Calculated properties

## SiO2(101) (α-cristobalite, 4.9 single silanols/nm²), band of the Si-O stretch of OH bonded to Si (mixed with the bend of OH bonded to Si; motion of the slab's own bonds; 8 modes per cell) at the reacting site after the step O-MoOCl3* + H2O → O-MoOCl2(OH)* + HCl (earlier: MoOCl4 binds at O-H and loses Cl as HCl), simulation cell of 1.6 nm²
DFT-PBEsol results
remark: the product may have lower forms
avg. bond length (stretching bonds): 1.641 Å